Calculated properties

gaseous BrF2⁺, cation of: bromine difluoride by ωB97M-V//ωB97X-D3(BJ) => ground-state 2S + 1 value 1
gaseous RhCl4, name: rhodium tetrachloride by ωB97M-V//ωB97X-D3(BJ) => ground-state 2S + 1 value 2
gaseous VCl3(NCO)⁻, anion of: trichloro(isocyanato)vanadium by ωB97M-V//ωB97X-D3(BJ) => ground-state 2S + 1 value 3
gaseous W(N2)⁺, cation of: (dinitrogen)tungsten by ωB97M-V//ωB97X-D3(BJ) => ground-state 2S + 1 value 6